Simulation summary

Formula & Symmetry & Case & Method & Remark & Result & experiment \\
\hline
CoAl$_5$ & P4/mmm & - & MACE-MPA-0 (machine-learned potential) & without LO-TO splitting & highest phonon wavenumber at q = 0 (without LO–TO splitting) 282 cm^-1 & - \\
TaVRu$_2$ & P4/mmm & -0.75% (001) biaxial strain & DFT-PBEsol & - & density of electronic states g(E) within roughly 0.2 eV on either side of the Fermi level 0.908 states/eV per atom; ⟨v$_F$⟩ 3.724 10⁵ m/s; E$_{strain}$ 1.575 meV per atom; mean in-plane normal stress in the tension-positive convention -2.588 GPa & - \\
Mn$_2$S$_3$ & R$\bar{3}$c & - & DFT-HSE06 & - & total magnetic moment per atom 0.00 μ_B/atom & - \\
Cs$_2$FeGaS$_4$ & C2 & - & DFT (LDA) & - & average volume per atom 27.3 A^3/atom & - \\
cubic perovskite CaTiO$_3$ & - & - & HSE06+D3(BJ)-ATM & - & calculated minimum vertical band gap 3.903 eV & CaTiO3 (orthorhombic perovskite, Pnma): smallest direct gap = 3.5 eV (Gamma-Gamma, approximate) \\
NaLiY$_2$S$_4$ & P$\bar{1}$ & P$\bar{1}$-ordered & DFT-r2SCAN & - & hole conductivity effective mass (directional harmonic mean) 0.662 m_0; ΔE relative to the C2/m configuration 21.88 meV per atom & - \\
ordered W$_{0.5}$Mo$_{0.5}$S$_2$ & P$\bar{6}$m2 & -2% (0001) biaxial strain & PBE+D3(BJ) & - & out-of-plane strain normal to (0001) 0.678 % & - \\
CdTiO$_3$ & R3c & - & SevenNet-0+D3(BJ) (machine-learned potential) & - & bulk modulus B$_0$ 132 GPa & CdTiO3 (phase not stated): bulk modulus = 214 GPa \\